First-principles data

| Formula | Space group | Case | Theory | Remark | Result |
|---|---|---|---|---|---|
| α-cristobalite SiO2(101) with 4.9 single silanols per nm² | - | reaction O-Zr(NEtMe)3* + NH2 → O-Zr(NEtMe)2(NMeCHMe)* + NH3 (hydrogen abstraction by a radical; following O-H* + Zr(NEtMe)4 → O-Zr(NEtMe)3* + HNEtMe; the grafted Zr is bonded to one O and one OH of the surface), 1.63 nm² cell | r2SCAN+rVV10 | not checked against measurements; no other adsorption site was searched | reactant adsorption energy (negative if bound) -0.16 eV |
| atomic H adsorbed on Si-terminated PtSi(011) (axes b < a < c) precovered with 3.8 CH3 per nm² | - | 1.58 nm² surface supercell | rev-vdW-DF2 | - | net QTAIM charge on the adsorbate -0.63 e; ΔΦ (after minus before adsorption) -0.02 eV; ω_max of the adsorbate (harmonic) 2040 cm-1 |
| monoclinic ZrO2 | - | Sr-Cl pair (Sr_Zr–Cl_O), ground-state structure at each charge state q | DFT-HSE06 | not checked against measurements | relaxation volume ΔV_rel of the -1 charge state, Fermi energy at the valence band edge 15.9 Å^3; relaxation volume in charge state -1 with the Fermi level at the conduction band minimum 16.5 Å^3; sensitivity of the defect formation energy to biaxial tensile strain in the (001) plane, charge state -1, electron chemical potential at the VBM -513 meV/%; formation energy change per unit tensile strain under [100] uniaxial stress, q = -1, EF at the valence band maximum -116 meV/% |
| H-capped Ge(111) with H bonded 1:1 to the top-layer Ge atoms | - | C atom (in C3H9Si; bonded to 3 H and Si; one of 3 alike) of the adsorbed product of the step Ge-H* + SiMe3(NMe2) → Ge-SiMe3* + HNMe2, surface coverage 0.80 nm⁻² | r2SCAN ΔSCF on r2SCAN+rVV10 geometries | its lab check passed, but had no case like this; the product may have lower forms | C 1s BE (vs. E_vac of the adsorbate-free surface, one-point calibration to experiment) 288.74 eV |
| 4H-SiC(0001):H (1 ML H on the top Si layer) after substitution of 6.1 H nm⁻² by Br | - | reaction H(surface) + 1/2 Br2(g) → Br(surface) + 1/2 H2(g), surface unit cell of 0.98 nm² | HSE06//r2SCAN+rVV10 | r2SCAN+rVV10 missed its lab check on metals; on the hexagonally stacked one of this polytype's two terraces | coverage-averaged reaction energy, 0 → this coverage -1.00 eV |
| RuO4 adsorbed on bare GaN(10-10) | - | coverage 1.01 per nm², intact | r2SCAN+rVV10 | the gap nearly closes, so it's sensitive to the cell and method; at best metastable, as a reacted form is lower in r2SCAN+rVV10 | surface distortion energy 0.73 eV; distortion energy of the adsorbate, E_dist,ads 2.59 eV; interaction energy of adsorbate and substrate frozen in their adsorbed geometries -5.58 eV; Ec^nl contribution to E_ads -0.38 eV; ΔE_ZPE on adsorption 0.02 eV; ω_max of the adsorbate (harmonic) 951 cm-1 |
| N-on-O substitutional defect near the amorphous HfO2/amorphous InGaZn4O7 heterointerface | - | 1.7 Å from interface 2 in a-HfO2, coordinated by 3 Hf | HISS | one site in one model; includes a wider rearrangement of the stack; not converged with the cell's size; its depth differs with its charge; the same calculation in HSE06 missed its lab check | spacing of the (q/q−1) and (q+1/q) charge transition levels, U_eff = ε(q/q−1) − ε(q+1/q), at q = +3 -1.16 eV; spacing of the (q/q−1) and (q+1/q) charge transition levels, U_eff = ε(q/q−1) − ε(q+1/q), at q = +2 -0.53 eV; spacing of the (q/q−1) and (q+1/q) charge transition levels, U_eff = ε(q/q−1) − ε(q+1/q), at q = +1 0.87 eV |
| a-InGaZnO (In:Ga:Zn = 1:4:1) | - | O atom (of those within 4 Å) whose 1s level changes most at an O vacancy (charge 0) | HSE06 on r2SCAN geometries | such values missed their lab check; a learned potential made the glass; some sites may ionize in a larger cell; some sites include a lasting rearrangement of the glass | site-averaged ¹⁷O quadrupolar coupling magnitude abs(C_Q) over 3 sites bonded to 1 In, 1 Ga and 1 Zn 5.30 MHz |
| Cu | #225 | Ag randomly substituted for Cu, concentration of 5.8 per 100 host sites, no thermal vibrations, isotropic average | PBEsol + Kubo-Greenwood | - | residual (zero-temperature) resistivity 0.50 μΩ cm; residual resistivity per unit defect concentration 0.087 μΩ cm per % of sites |
| single Sc atom on free-standing graphene with a divacancy, 4 rim atoms replaced by N and O in turn | - | activated state for permeation through the membrane | r2SCAN+rVV10 | - | magnitude of z relative to the sheet midplane 0.07 Å; Bader charge of Sc 1.63 e; shortest Sc-N distance 2.00 Å; shortest Sc-O distance 2.03 Å; shortest Sc-C distance 2.53 Å; deformation energy of the sheet 1.26 eV |
| amorphous oxide of Ga and Zn in the atomic ratio 1:5 | - | Zn atom (bonded to 4 O; 3.86 Å from the defect) at an O vacancy (charge +2; the missing O was bonded to 4 Zn; nearest metals Zn at 2.3 Å, Zn at 2.4 Å, Zn at 2.6 Å, Zn at 3.3 Å and Zn at 3.4 Å) | LAK on r2SCAN geometries | such values missed their lab check; a learned potential made the glass | ⁶⁷Zn NQCC (C_Q) 19.7 MHz |
| theta-Al2O3 | - | N-Ga pair (N_O–Ga_Al), charge 0, spin 1/2, on the Al site with 4 O at a mean 1.77 Å and the O site with 3 Al at a mean 1.79 Å, about C1 symmetry, nucleus: O with 3 Al at 1.75 to 1.88 Å, 2.85 Å from the atom with the most spin | r2SCAN on HSE06 geometries | in a test radical the isotropic part was over 25% off the all-electron value | a_iso(¹⁷O) -2.68 MHz; electron–nuclear dipolar coupling constant T for ¹⁷O (A∥ = A_iso + 2T) -2.69 MHz |
| zinc-blende GaP | - | vacancy-Cd pair (Va_P–Cd_Ga), charge +1, spin 1/2, about Cs symmetry, nucleus: P with 4 Ga at 2.36 Å, 5.79 Å from the atom with the most spin, mean of 2 alike | DFT-HSE06 | this charge is never the stable one; the isotropic part lacks core polarization | ³¹P Fermi contact hyperfine constant 14.3 MHz; ³¹P anisotropic hyperfine coupling constant b (A∥ = a + 2b) 1.23 MHz |
| C | #227 | Zn on a lattice site (Zn_C), charge -1, spin 1/2, about C3v symmetry, nucleus: C with 4 C at 1.53 to 1.55 Å, 5.28 Å from the atom with the most spin, mean of 3 alike | r2SCAN on HSE06 geometries | - | net spin within the atom's Voronoi cell 0.009 electrons |
| amorphous oxide of In and Ga in the atomic ratio 1:2 | - | mean spectrum of 8 random O atoms, quenched sample no. 5, free of defects, convolved with a 1 eV broadening function, energies calibrated on the observed peak of ZnO | r2SCAN with half a core hole | not checked against measurements; a learned potential made the glass | O K-edge absorption cross section at the 1st of 2 peaks 0.94 Mb; σ_peak (O K-edge, 2nd of 2 peaks) 0.93 Mb |
| Sn-doped GaAs (F-43m, 6.9×10²⁰ cm⁻³, 3.12% of As sites substituted) | - | periodic charge-neutral doping, pristine r2SCAN lattice constants | DFT-r2SCAN | the same calculation in HSE06 missed its lab check | change in m_opt with SOC relative to without SOC (undoped host, RBA, matched hole density) 23 % |
| short-circuited stack of SrO-terminated SrRuO3(001) bottom electrode, tetragonal P4mm BaTiO3 (001) film and Al(001) top electrode | - | thickness 17 cation planes, TiO2 ending, SrRuO3 (cubic perovskite) and Al (fcc) strained to fit the film, abrupt monodomain, downward polarization reached by spontaneous reversal of an initially upward one | r2SCAN+rVV10 | not checked against measurements | bulk-averaged out-of-plane polar cation–anion offset Δz_bulk 0.14 Å |
| HF2⁻-induced splitting of Si(OH)F2-OSiH3 (SiO2 model cluster) at its Si–O bond under aqueous conditions | - | plus 6 explicit H2O, etchant conc. 1 M, proceeding associatively | B3LYP-D4/C-PCM | this method missed its lab check | free-energy increase ΔG at 25 °C between the two states identified by ωB97M-V as setting the barrier 34.3 kJ/mol |
| reaction Ru(EtCp)(dmpd)* → Ru(dmpd)* + (EtCp)* on Ru(10-11) | - | dmpd: 2,4-dimethylpentadienyl | r2SCAN+rVV10//rev-vdW-DF2 | the same calculation in rev-vdW-DF2 missed its lab check; a lower path, on which other bonds change too, may exist; DFT didn't follow the whole path | activation energy from the adsorbed reactant 1.46 eV; apparent activation energy relative to the gas-phase reactant -0.83 eV |
| gaseous Si(OMe)3(dmp) | - | name: (3-dimethylaminopropyl)trimethoxysilane | ωB97X-D3(BJ) | - | Hirshfeld partial charge on silicon 0.50 e; minimum Hirshfeld fragment charge q(OMe) of one methoxo ligand -0.18 e; max q_Hirshfeld(OMe ligand) -0.15 e; Hirshfeld charge on the 3-dimethylaminopropyl ligand -0.02 e |
| (110)-oriented silicon in which every top surface atom carries one H atom | - | etch step (*Si)SiF3 → *SiF + SiF2(g) (SiF2 leaving; once the site has reacted with 2 HF), 1.25 nm² supercell | transition-state theory on HSE06-D3(BJ)//r2SCAN+rVV10 | r2SCAN+rVV10 missed its lab check on barriers; a lower path may exist | log₁₀ k at 25 °C (barrier crossing, k in s⁻¹) -17.7; log₁₀ k at 250 °C (barrier crossing, k in s⁻¹) -4.3; log₁₀ k at 600 °C (barrier crossing, k in s⁻¹) 2.9 |
| the reaction CCHC(CC)CC* → CCHCCC* + C2* on Al/Ru-terminated RuAl(110) | - | - | r2SCAN+rVV10//rev-vdW-DF2 | the same calculation in rev-vdW-DF2 missed its lab check; the slab's lower magnetic state isn't used | activation energy from the adsorbed reactant 1.25 eV |
| amorphous InGaZnO4 of low density (4.75 g/cm³) | - | O atom (of those within 4 Å) whose 1s level changes most at an O vacancy (charge +2) | DFT-r2SCAN | such values missed their lab check; a learned potential made the glass; some sites aren't minima in HSE06; some sites include a lasting rearrangement of the glass | absolute value of C_Q(¹⁷O), averaged over 36 sites 4.47 MHz; ¹⁷O C_Q magnitude (min of 36 sites) 1.59 MHz; greatest magnitude of C_Q = e²qQ/h for ¹⁷O among 36 sites 6.73 MHz; 1σ scatter of absolute ¹⁷O C_Q values over 36 sites 1.56 MHz; 5-site mean of the magnitude of C_Q = eQV_zz/h for O-17 bound to 2 In and 1 Ga 5.30 MHz |
| Se on S's site in free-standing monolayer PdS2 (pentagonal) | - | - | rev-vdW-DF2 | not checked against measurements | charge-neutral formation energy, solid Se and α-S references 0.15 eV |